With DFT-PBEsol, we obtain for Ti5Pd6Al (Immm) a formation energy of -0.62 eV per atom.
Calculations on the W_Zn defect in ZnTe (P6_422) (1-in-12 replacement) with r2SCAN+D3(BJ)-ATM yield a substitution energy of 4.07 eV.
Calculations on the neutral V_Be defect in BeZnTe2 (P-4m2) (32-atom supercell, elemental reference states) with DFT-r2SCAN yield a formation energy of 2.28 eV.
Calculations on the (11-20) surface of Ba2AuN (R3m) (4.0 Å film) with r2SCAN+D4 yield an ionization energy of 2.75 eV.
Calculations on MnGa12 (Im-3) with MACE-MPA-0 (machine-learned potential) yield a formation energy of -0.05 eV per atom.
With DFT-r2SCAN, we obtain for Ca6Zn5Sn (100) (Immm) (7.7 Å slab) a mean distance to the nearest neighbour of 3.114 Å, a distance between the film's outermost nuclei of 5.437 Å and a shortest distance between two atoms of 3.018 Å.
With DFT-HSE06, we obtain for Ca3STe2 (11-20) (P-3m1) (6.4 Å slab) an ionization energy of 4.47 eV.
With DFT-PBEsol, we obtain for the Zn_Mg defect (next to 3 Se and 1 Te) in Mg2Cd4Se5Te (P3m1) (1-in-8 replacement) a substitution energy of 1.25 eV.
With DFT-PBEsol, we obtain for C substituting for O (3-fold site) in GdNbO4 (C2/c) (1 in 16) (remark: doubtful: a label or description may not fit the structure that was computed) a substitution energy of 8.87 eV.
Calculations on the Ca_La defect in MgLaIr2Ge2 (P-3m1) (1-in-6 replacement) with DFT-HSE06 yield a density of states within about 0.4 eV of the Fermi level of 0.365 states/eV per atom.
With DFT-PBEsol, we obtain for a (0001) slab of Ag4Cu (parent-cubic {111} orientation, thickness of about 11 Å, with replacement of the outermost silver by gold) (remark: doubtful) a work function of 5.07 eV.
With DFT (LDA), we obtain for the Sn_Ge defect (site 2 of 2) in La5Ge2Te (Fmmm) (1-in-8 replacement) a density of states within about 0.4 eV of the Fermi level of 1.115 states/eV per atom.
Calculations on Mo substituting for Ta in TaAu5 (Amm2) (1 in 6) with HISS yield a density of states within about 0.4 eV of the Fermi level of 0.384 states/eV per atom.
With r2SCAN+D4, we obtain for O substituting for N (next to 1 Al and 3 Ga) in InGa3Al2N6 (P31m) (1 in 18) (remark: doubtful: it includes the strain energy of another functional's geometry) a substitution energy of -0.64 eV.
With DFT-PBEsol, we obtain for the neutral Fe_Ni defect in Zr2Fe3Ni (R-3m) (24-atom supercell, elemental reference states) (remark: not the ground state) a formation energy of 0.12 eV.
Calculations on antifluorite Mg2Ge (110) (Fm-3m) (11.2 Å slab) with MGGAC yield an ionization energy of 4.33 eV.
With BEEF-vdW, we obtain for CaAg2GeS4 (100) (I222) (10.2 Å slab) an electron affinity of 4.74 eV.
With DFT-HSE06, we obtain for As substituting for S (next to 1 Mn and 2 Ni) in a sheet of MnNiS4 (1 in 24) (remark: doubtful) a theoretical widest gap near the Fermi level of 0.328 eV.
With DFT-r2SCAN, we obtain for the neutral Ar_i defect in BaIrAlO6 (P312) (supercell of 54 atoms) a largest shift of a host atom of 0.406 Å.
Calculations on N substituting for C in Si3C (P-6m2) (1 in 8) with DFT-r2SCAN yield a lattice constant a of 3.442 Å, a lattice constant c of 11.87 Å, a mean distance from the doped site to its nearest neighbour of 1.631 Å and a change in volume per atom of 0.175 %.
Calculations on the Y_Ba defect in BaCoSi2 (Pmmn) (1-in-8 replacement) with DFT-r2SCAN yield a density of states within about 0.4 eV of the Fermi level of 0.498 states/eV per atom.
Calculations on Ni substituting for Fe in CuFeCl3Br (P1) (1 in 4) with PBEsol+U yield a net spin moment of the cell of 1.999 μB and a largest spin moment on one atom of 4.088 μB.
Calculations on Sn substituting for Sb (site 1 of 3) in In5GaP3Sb3 (P3m1) (1 in 9) with mBEEF (remark: doubtful: the moment doesn't fit the electron count, so bands are partly filled on this k-mesh) yield a net spin moment of the cell of 0.525 μB and a largest spin moment on one atom of 0.072 μB.
Calculations on PbVO3Cl (001) (Pnma) (10.7 Å slab) with DFT-r2SCAN yield a surface energy of 0.25 J/m².